{"formula": "reaction Sc(cyclo[CCHCHCHCH])(Me-amd)(Cp)* → Sc(Me-amd)(Cp)* + cyclo[CCHCHCHCH]* on Sc/Si-terminated ScSi(010) (axes c < a < b)", "case": "Me-amd: N,N'-dimethylacetamidinate", "xc": "rev-vdW-DF2", "remark": "the saddle is mainly another motion than the bond's breaking", "Sc-C distance in the transition state (breaking bond) [Å]": 2.50, "magnitude of the transition state's imaginary frequency (rigid slab) [cm-1]": 46, "net Bader charge on the adsorbate in the transition state [e]": -1.42, "zero-point correction to the forward barrier [eV]": -0.05}